HSE06 predicts that N substituting for O in WO₃ (tungsten trioxide) (P2₁/c, monoclinic) (4e site, 2-fold W coordination, ⟨d⟩ = 1.97 Å) has a distance from the N atom to its nearest neighbour, O (charge +7) of 1.07 Å, a displacement of the N atom from the lattice site (charge +7) of 1.45 Å, a distance from the N atom to its nearest neighbour, O (charge +6) of 1.22 Å, a displacement of the N atom from the lattice site (charge +6) of 1.75 Å, a distance from the N atom to its nearest neighbour, O (charge +5) of 1.23 Å and a displacement of the N atom from the lattice site (charge +5) of 1.76 Å.